| Compound | Symmetry | Case | Functional | Wavenumber of the lowest-lying optical phonon at the Brillouin zone centre (negative if imaginary) [1/cm] |
|---|---|---|---|---|
| AuPdZr4 | No. 65 | - | PBEsol | 32.65 |
| In3SbP2As2 | No. 38 | - | PBEsol | 27.65 |
| PtSnO4 | No. 109 | - | r2SCAN | 49.49 |
| Zn3PbSSe3 | No. 156 | on the lattice of CdZn3SSe3 | r2SCAN | -30.61 |